Calculated properties

Within r2SCAN-D4//ωB97X-D3(BJ), the gas-phase ion-pair dissociation e⁻ + MoF(NH2) → Mo(NH2)⁺ + F⁻ + e⁻ (remark: not checked against measurements) is found to have a thermochemical threshold energy at 0 K of 9.09 eV.
The reaction AsH2C(CH3)3(g) → AsHC(CH3)3* + H* (dissociative adsorption) at neighbouring atoms of two dimers in one row (bare Si and bare Si) on unpassivated, adsorbate-free Si(001) surface, 2×1 (2.36 nm² cell) was studied in HSE06-D3(BJ)//r2SCAN+rVV10 (remark: not checked against measurements), where its adsorption energy before reaction (negative if bound) equals -1.75 eV.